Simulation summary

calomel (mercury(I) chloride) by r²SCAN+rVV10 → ρ 7.32 g/cm3, energy relative to the most stable decomposition products -86 meV per atom, cohesive energy 1.77 eV per atom; vs experiment: density = 7.15 g/cm³ (298 K), cohesive energy = 631.21 kJ/mol for Hg2Cl2, or 1.6355 eV per atom (enthalpy of atomisation at 298 K)
Pd2IBrCl2 (space group Pc) by r²SCAN+rVV10 → ρ 5.29 g/cm3, cohesive energy 2.90 eV per atom
jervisite (NaScSi2O6) by DFT-r2SCAN → ρ 3.21 g/cm3, energy relative to the most stable decomposition products -36 meV per atom, cohesive energy 6.31 eV per atom
GdMg4Pd4Ag (space group P4/m) by DFT-r2SCAN → ρ 7.47 g/cm3, energy relative to the most stable decomposition products 31 meV per atom, cohesive energy 3.63 eV per atom, electronic density of states at the Fermi level N(EF) 0.36 per eV per atom
Sr2NiNbO6 (space group I4/mcm) by DFT-r2SCAN → ρ 5.85 g/cm3, cohesive energy 5.86 eV per atom
Rb2W3Mo3Te6 (space group P-6) by r²SCAN+rVV10 → ρ 7.61 g/cm3, energy relative to the most stable decomposition products -2 meV per atom, cohesive energy 4.77 eV per atom
ZrHgZn (space group P63mc) by DFT-PBEsol → ρ 10.56 g/cm3, electronic density of states at the Fermi level N(EF) 0.35 per eV per atom
Na2Sn2O3 (space group I213) by r²SCAN+rVV10 → ρ 4.89 g/cm3, energy relative to the most stable decomposition products 138 meV per atom, cohesive energy 4.09 eV per atom